DFT results

| Crystal | System | Functional | Remark | Result |
|---|---|---|---|---|
| N out-diffusion at the Ir(111) surface | initial state: most stable site 2.15–4.3 Å deep, final state: most stable subsurface site down to 2.15 Å, moving atom: the most weakly adsorbed of 3 N per cell (5.2 nm⁻²), others remain adsorbed | BEEF-vdW on rescaled rev-vdW-DF2 geometries | not checked against measurements | overall classical barrier height (ZPE excluded) 1.94 eV |
| β-Si3N4(0001) substrate with reactive-site densities of 6.0 NH2/nm² and 6.0 NH/nm² | reaction N-SiH2(NEt2)* + H → N-SiH2(NEtCHMe)* + H2 (hydrogen abstraction by a radical; following N-H* + SiH2(NEt2)2 → N-SiH2(NEt2)* + HNEt2; the grafted Si is bonded to one NH of the surface), 1.50 nm² slab cell | HSE06-D3(BJ)//r²SCAN+rVV10 | not checked against measurements; no saddle was found | overall kinetic barrier for reaction and desorption (largest cumulative climb between any state and a later one) 0.06 eV |
| Mo(110) bearing 0.9 terrace O per nm² | etch step *Mo + *O → MoO(g) (the Mo is an adatom, and takes O from the terrace), lateral cell area of 1.12 nm² | rev-vdW-DF2//r²SCAN+rVV10 | not checked against measurements; a higher saddle may lie on the way; its electronic state is in doubt; the open-shell product is less sure | overall barrier height with desorption, max(E_j − E_i) for state j after state i 6.78 eV |
| inward hopping of C at the Rh (111) facet | starting at the energetically preferred surface site and ending at the preferred site in the first 2.15 Å below the surface, 1.8 C atoms/nm² | BEEF-vdW on rescaled rev-vdW-DF2 geometries | - | overall classical barrier height (ZPE excluded) 0.96 eV |
| outward O diffusion at CoAl(110) (Al/Co termination) | 7 O* per cell, areal density 10.3 nm⁻², weakest-binding O emerging from its minimum-energy site ≤ 2.15 Å deep to its minimum-energy surface site, other O* staying adsorbed | RPBE on rescaled rev-vdW-DF2 geometries | not checked against measurements; metastable, as a structure with another adatom moved lies lower; magnetic, but relaxed without spin | overall classical barrier height (ZPE excluded) 0.00 eV |
| F in-diffusion at Si-terminated Mo3Si(110) | F areal density 1.5 nm⁻², from the energetically preferred site in the top 2.15 Å to that 2.15–4.3 Å below the surface | r²SCAN+rVV10 on rescaled rev-vdW-DF2 geometries | not checked against measurements | overall classical barrier height (ZPE excluded) 0.57 eV |
| fluorinated β-Ga2O3(010), with 11.6 F per nm² | ligand transfer F* + Si(CH3)4 → CH3* + SiF(CH3)3, which hands CH3 to a top Ga atom (originally bonded to 3 F and 2 O), 1.37 nm² cell | HSE06-D3(BJ)//r²SCAN+rVV10 | r2SCAN+rVV10 missed its lab check on barriers; a lower path may exist; the product has a lower form; the surface is metastable, as it has a lower form | overall barrier height with desorption, max(E_j − E_i) for state j after state i 1.58 eV |
| hydroxylated monoclinic ZrO2(-111), with 4.5 bridging OH per nm² | reaction O-H* + Zr(NEtMe)4 → O-Zr(NEtMe)3* + HNEtMe (first ligand exchange), 1.33 nm² cell | r²SCAN+rVV10 | this method missed its lab check on barriers | overall kinetic barrier for reaction and desorption (largest cumulative climb between any state and a later one) 0.66 eV |
| ScF3(100), fivefold site | ligand transfer F* + AlCl(CH3)2 → CH3* + AlFCl(CH3), which hands CH3 to a top Sc atom (originally bonded to 5 F), lateral cell area of 1.62 nm² | ωB97M-V//r²SCAN+rVV10 | r2SCAN+rVV10 missed its lab check on barriers; a higher saddle may lie on the way; a lower path may exist; the barrier may be largely the molecule's release from another site; the product has a lower form | overall barrier height with desorption, max(E_j − E_i) for state j after state i 3.61 eV |
| outward B diffusion at NiSi(111) (Ni/Si termination) | axes b < a < c, 1.3 B atoms/nm², from its most stable site 2.15 to 4.3 Å deep to that up to 2.15 Å deep | BEEF-vdW on rescaled rev-vdW-DF2 geometries | not checked against measurements; the saddle leads to a state with a displaced host atom | overall classical barrier height (ZPE excluded) 0.45 eV |
| N out-diffusion at the Ta(110) surface | 1.6 × 10¹⁴ N atoms/cm², migration from the most favorable site 2.15–4.3 Å deep to the most favorable one no deeper than 2.15 Å | BEEF-vdW on rescaled rev-vdW-DF2 geometries | - | overall classical barrier height (ZPE excluded) 1.89 eV |
| hydroxylated monoclinic HfO2(-111), with 2.3 terminal OH and 2.3 bridging OH per nm² | reaction O-H* + Ir(acac)3 → O-Ir(acac)2* + Hacac (first ligand exchange), 1.31 nm² cell | RPBE//r²SCAN+rVV10 | r2SCAN+rVV10 missed its lab check on barriers | overall kinetic barrier for reaction and desorption (largest cumulative climb between any state and a later one) 2.63 eV |